DFT results

r2SCAN meta-GGA gives rhombohedral Al4NiYGe2 (space group R-3m) an optical reflectivity R at 450 nm of 48 %, an optical reflectivity R at 550 nm of 51 %, an optical reflectivity R at 633 nm of 48 % and an optical reflectivity R at 650 nm of 47 %.
r2SCAN meta-GGA predicts that orthorhombic ZnPtPd (space group Cmmm) has an optical reflectivity R at 450 nm of 54 %, an optical reflectivity R at 550 nm of 58 %, an optical reflectivity R at 633 nm of 61 % and an optical reflectivity R at 650 nm of 62 %.
r2SCAN meta-GGA gives orthorhombic Al3RhRu2 (space group Cmmm) an optical reflectivity R at 450 nm of 40 %, an optical reflectivity R at 550 nm of 34 %, an optical reflectivity R at 633 nm of 35 % and an optical reflectivity R at 650 nm of 38 %.
r2SCAN meta-GGA gives orthorhombic Pt8Ca2Si (space group Amm2) an optical reflectivity R at 450 nm of 57 %, an optical reflectivity R at 550 nm of 61 %, an optical reflectivity R at 633 nm of 63 % and an optical reflectivity R at 650 nm of 63 %.